S substituting for Si at the coincidence interface of tetragonal MoSi2(110) with β-Si3N4(0001), one solute atom per 0.53 nm², matched at 3:1 surface cells, rotated by 29.9°, Si3N4 strained by 3.1% and 2.8%
functional: RPBE
remark: the same calculation in r2SCAN missed its lab check; an idealized interface, with no sites tried inside the Si3N4; the fracture surfaces are metastable
ΔW<sub>sep</sub> per solute atom (Rice-Wang), solute on the MoSi<sub>2</sub> fracture surface, negative for embrittlement: 0.25 eV